First-principles data

gaseous Si(CH3)(OSiH3)2(OSiCl2(CH2CH2CH3)) / ωB97X-D3(BJ) / dipole moment 2.05 D